Simulation summary

* CsH4F5 [Fdd2]: DFT (r2SCAN) density 2.68 g/cm³, cohesive energy 3.44 eV/atom
* Li2MnO2 [Immm]: DFT (r2SCAN) density 3.43 g/cm³, cohesive energy 4.37 eV/atom
* GdHf3H8 [Pm-3m]: DFT (r2SCAN) density 10.33 g/cm³, energy above competing phases 22 meV/atom, cohesive energy 4.05 eV/atom, states at Fermi level 0.25 per eV per atom
* Mn₃Zn₂CuO₈ [P1̄, triclinic]: DFT (r2SCAN) density 5.56 g/cm³, energy above competing phases 33 meV/atom, cohesive energy 4.56 eV/atom
* HfOSe [P213]: r2SCAN+rVV10 density 9.38 g/cm³, energy above competing phases 46 meV/atom, cohesive energy 6.74 eV/atom
* FeB-type CuEu: DFT (r2SCAN) density 7.21 g/cm³, energy above competing phases -15 meV/atom, cohesive energy 3.16 eV/atom, states at Fermi level 0.63 per eV per atom
* Ti₂Cu₂Sr₄O₁₁ [I4/mmm, tetragonal]: DFT (r2SCAN) density 5.41 g/cm³, energy above competing phases 73 meV/atom, cohesive energy 5.54 eV/atom, states at Fermi level 0.13 per eV per atom
* silver bismuth sulphide (AgBiS₂) [Fd3̄m, cubic]: DFT (PBE) density 6.98 g/cm³, energy above competing phases 25 meV/atom, cohesive energy 3.03 eV/atom [lab value: AgBiS2 (matildite, P-3m1): density = 6.99 g/cm³ (calculated from X-ray cell)]
* chalcopyrite cadmium germanium diphosphide [I4̄2d, tetragonal]: DFT (r2SCAN) density 4.57 g/cm³, energy above competing phases -19 meV/atom, cohesive energy 3.10 eV/atom [lab value: density = 4.48 g/cm³ (chalcopyrite)]
* TiO₂H [R3m, rhombohedral]: DFT (r2SCAN) density 3.56 g/cm³, energy above competing phases 172 meV/atom, cohesive energy 5.50 eV/atom, states at Fermi level 0.09 per eV per atom
* Na₂AgC₃N₃ [Cm, monoclinic]: DFT (r2SCAN) density 2.54 g/cm³, energy above competing phases 221 meV/atom, cohesive energy 4.79 eV/atom
* IrSi₃P₃ [Cm, monoclinic]: DFT (PBE) density 5.18 g/cm³, energy above competing phases -94 meV/atom, cohesive energy 4.97 eV/atom
* LuPbO₂F [Pnma, orthorhombic]: DFT (r2SCAN) density 8.73 g/cm³, energy above competing phases 26 meV/atom, cohesive energy 5.70 eV/atom
* InCdHg₄Ba₂ [R3̄m, rhombohedral]: DFT (r2SCAN) density 9.26 g/cm³, energy above competing phases 44 meV/atom, cohesive energy 1.62 eV/atom, states at Fermi level 0.56 per eV per atom
* LiTiRuGa [F-43m]: DFT (r2SCAN) density 6.73 g/cm³, cohesive energy 4.27 eV/atom, states at Fermi level 0.877 per eV per atom
* Co₂NiNa₃O₆ [C2/m, monoclinic]: DFT (r2SCAN) density 5.01 g/cm³, energy above competing phases 6 meV/atom, cohesive energy 4.38 eV/atom
* lanthanum tantalum oxynitride (LaTaON₂) [Pna2₁, orthorhombic]: DFT (PBE) density 8.96 g/cm³, energy above competing phases -45 meV/atom, cohesive energy 7.17 eV/atom
* CdSb₂O₆ [P3̄1m, trigonal]: r2SCAN+rVV10 density 6.57 g/cm³, energy above competing phases 6 meV/atom, cohesive energy 4.27 eV/atom
* NiNp [Fd3̄m, cubic]: DFT (r2SCAN) density 16.41 g/cm³, energy above competing phases -42 meV/atom, cohesive energy 4.78 eV/atom
* V₂CeCaO₈ [I4̄m2, tetragonal]: DFT (r2SCAN) density 4.14 g/cm³, energy above competing phases -44 meV/atom, cohesive energy 6.27 eV/atom
* CoAgK₂F₆ [P2₁/c, monoclinic]: r2SCAN+rVV10 density 4.22 g/cm³, energy above competing phases -9 meV/atom, cohesive energy 3.96 eV/atom
* Ni₈Cs₉O₁₇ [C2/m, monoclinic]: DFT (r2SCAN) density 4.24 g/cm³, energy above competing phases 30 meV/atom, cohesive energy 3.98 eV/atom
* NiLi₂N [P6/mmm, hexagonal], no spin: DFT (r2SCAN) density 3.36 g/cm³, cohesive energy 3.53 eV/atom, states at Fermi level 0.309 per eV per atom
* lanthanum diselenide (LaSe₂) [P2₁/c, monoclinic]: DFT (r2SCAN) density 6.23 g/cm³, energy above competing phases -7 meV/atom, cohesive energy 5.02 eV/atom